YRuSi [P-6m2] was studied in WC, where its calculated bandgap energy equals 0.0 eV.

Within r2SCAN0, RbLiWO$_{4}$ [#82] (-1.2% uniaxial strain along [001]) is found to have a calculated bandgap energy of 7.6 eV.

HfSi2O6 [Cm] (on the lattice of HfTi2O6) was studied in MVS, where its calculated bandgap energy equals 3.2 eV.

Within HSE, MgTiIrZn [#216] is found to have a calculated bandgap energy of 0.0 eV.